| formula | symmetry | case | theory | remark | result |
|---|---|---|---|---|---|
| trigonal NbLiO₃ | - | Naᵢ center | r²SCAN | the guest may have taken a host atom's site | net atomic charge of Na from Bader analysis, defect charge state +1 0.87 e |
| HfZrO4 | P21 | Na on Hf's site, an ordered alloy | r²SCAN | this charge state isn't settled | net atomic charge of Na from Bader analysis, defect charge state +2 0.87 e; net atomic charge of Na from Bader analysis, defect charge state 0 0.87 e; net atomic charge of Na from Bader analysis, defect charge state -1 0.87 e; net atomic charge of Na from Bader analysis, defect charge state -3 0.87 e |
| Si2ON2 | Cmc21 | interstitial Na | r²SCAN | - | net atomic charge of Na from Bader analysis, defect charge state +1 0.87 e |
| 2H-WSe2 | P63/mmc | Na on W's site | r²SCAN+rVV10 | this charge state isn't settled | net atomic charge of Na from Bader analysis, defect charge state -1 0.80 e; net atomic charge of Na from Bader analysis, defect charge state -2 0.80 e |
| diamond cubic Si | Fd-3m | interstitial Na | r²SCAN | may be far off, from a poor partition | net atomic charge of Na from Bader analysis, defect charge state +1 0.77 e |
| sapphire (Al₂O₃) | - | Naᵢ center | r²SCAN | - | net atomic charge of Na from Bader analysis, defect charge state +1 0.80 e |
| Ge-I | - | Na_Ge center | r²SCAN | - | net atomic charge of Na from Bader analysis, defect charge state -1 0.81 e; net atomic charge of Na from Bader analysis, defect charge state -3 0.79 e |
| α-GeTe | R3m | Na on Ge's site | r²SCAN+rVV10 | - | net atomic charge of Na from Bader analysis, defect charge state -1 0.82 e |
| alpha-AlF₃ | R3̄c | Naᵢ center | r²SCAN | - | net atomic charge of Na from Bader analysis, defect charge state +1 0.90 e |
| C40 MoSi₂ | - | Naᵢ center | r²SCAN | the guest may have taken a host atom's site; this charge state isn't settled; may be far off, from a poor partition | net atomic charge of Na from Bader analysis, defect charge state -1 0.71 e |
| monoclinic Al₃YN₄ | Cm | Na_Al center, an ordered alloy, on the 2a site with 4 N neighbours at a mean 1.95 Å | r²SCAN | - | net atomic charge of Na from Bader analysis, defect charge state 0 0.81 e; net atomic charge of Na from Bader analysis, defect charge state -1 0.81 e; net atomic charge of Na from Bader analysis, defect charge state -2 0.81 e |